* PtSeTe in P3m1, uniaxial strain ∥ [1-100]: -1%: r²SCAN+D3(BJ) calculated E_gap 0.00 eV